{"compound": "Y3ONTe2", "space_group": "Pnma", "method": "r²SCAN", "Y root mean square displacement (1D RMSD) at 298 K [angstrom]": 0.084, "O root mean square displacement (1D RMSD) at 298 K [angstrom]": 0.085, "N root mean square displacement (1D RMSD) at 298 K [angstrom]": 0.085, "Te root mean square displacement (1D RMSD) at 298 K [angstrom]": 0.096}
{"compound": "triclinic iron(III) arsenate", "space_group": "P-1, triclinic", "system": "at a temperature of 300 K", "method": "r2SCAN+U", "lattice thermal conductivity κ_L in the a direction [W/mK]": 7.5, "b-axis lattice thermal conductivity [W/mK]": 7.7, "lattice thermal conductivity along the c axis [W/mK]": 12}
{"compound": "brannerite cadmium metavanadate", "system": "at a temperature of 300 K", "method": "r²SCAN", "median free path ℓ of the phonons that carry heat [nm]": 5.5, "median group speed of heat-conducting phonon modes [km s⁻¹]": 2.8, "median phonon lifetime (heat-carrying modes) [ps]": 2.6}
{"compound": "pyrochlore Hg2Ni2OF6", "method": "r2SCAN+U", "average vibrational frequency of the mercury atoms [cm^-1]": 88, "average vibrational frequency of the nickel atoms [cm^-1]": 248, "average vibrational frequency of the oxygen atoms [cm^-1]": 361, "average vibrational frequency of the fluorine atoms [cm^-1]": 293}
{"compound": "BaAlSbSe4", "space_group": "P21/m", "method": "r2SCAN+rVV10", "remark": "has imaginary modes", "minimum phonon frequency (negative if imaginary) [cm^-1]": -26, "max. phonon frequency [cm^-1]": 423, "highest long-wavelength LO phonon frequency ω_LO [cm^-1]": 423}
{"compound": "defect chalcopyrite cadmium aluminum selenide", "space_group": "I-4, tetragonal", "method": "r²SCAN", "powder SHG coefficient [pm/V]": 13.4, "largest second-harmonic generation d coefficient for all-parallel polarisations [pm/V]": 18.4, "Miller δ [pm/V]": 0.137}
{"compound": "RhAs2", "space_group": "P21/c", "system": "at 300 K", "method": "r²SCAN", "lattice thermal conductivity κ_L in the a direction [W/mK]": 27, "b-axis lattice thermal conductivity [W/mK]": 31, "lattice thermal conductivity along the c axis [W/mK]": 30}
{"compound": "rhombohedral barium hexafluoroplumbate(IV)", "space_group": "R-3, rhombohedral", "method": "r²SCAN", "calculated E_gap [eV]": 4.0}
{"compound": "tetragonal Cu2MoSe4", "space_group": "I-42m, tetragonal", "system": "holes in the valence band", "method": "HSE06 with spin–orbit coupling", "600 K Seebeck coefficient when doped to 1e+18 carriers per cubic centimeter [μV/K]": 639, "600 K Seebeck coefficient when doped to 1e+19 carriers per cubic centimeter [μV/K]": 442, "600 K Seebeck coefficient when doped to 1e+20 carriers per cubic centimeter [μV/K]": 255, "600 K Seebeck coefficient when doped to 1e+21 carriers per cubic centimeter [μV/K]": 116}
{"compound": "orthorhombic BaMg2Ti2O7", "space_group": "Imm2, orthorhombic", "system": "electron transport", "method": "r2SCAN with spin–orbit coupling", "(PF/τ)_max (300 K) [×10¹⁰ W/(m K² s)]": 15, "(PF/τ)_max (600 K) [×10¹⁰ W/(m K² s)]": 27, "(PF/τ)_max (900 K) [×10¹⁰ W/(m K² s)]": 36}
{"compound": "trigonal CaRhRuO6", "space_group": "P-31c, trigonal", "method": "r²SCAN", "remark": "without LO-TO splitting", "top zone-centre optical mode [cm^-1]": 650}
{"compound": "orthorhombic Sr4FeRuO8", "space_group": "Cmmm, orthorhombic", "system": "at a temperature of 300 K", "method": "r2SCAN+U", "cubic force at classical thermal amplitudes (% of harmonic)": 15, "four-phonon scattering as a percentage of all scattering of heat-carrying phonons": 13, "percentage of κ_lat carried by phonon coherences": 11}
{"compound": "Se", "space_group": "C2221", "experiment": "Se (amorphous): static permittivity 6 (approximate)", "method": "r2SCAN and r2SCAN+rVV10", "static dielectric constant κ": 8}
{"compound": "SrMg2Pt", "space_group": "Cmcm", "method": "PBEsol with spin–orbit coupling", "phonon energy at which the cumulative resistivity at 77 K reaches 50% of its total [meV]": 9.3}
{"compound": "monoclinic Ga2Se2S", "space_group": "Cc, monoclinic", "method": "r²SCAN", "elastic tensor component C46 [GPa]": -0.8}
{"compound": "monoclinic Ba3Mg2Sb4", "space_group": "C2/m, monoclinic", "system": "at a temperature of 300 K", "method": "r2SCAN+rVV10", "cubic force at classical thermal amplitudes (% of harmonic)": 21, "four-phonon scattering as a percentage of all scattering of heat-carrying phonons": 12, "percentage of κ_lat carried by phonon coherences": 4}